Calculated properties

compound	symmetry	system	theory	defect formation energy without geometry optimisation [eV]	Δμ$_{tot}$ [Bohr magnetons]
Gd$_{2}$GeO$_{5}$	P2$_{1}$/c, No. 14	neutral $\mathrm{V_{Gd}}$ defect, lattice site 4e, (x, y, z) = (0.03, 0.13, 0.23), at the Gd-rich chemical potential	DFT-r2SCAN	15.41	6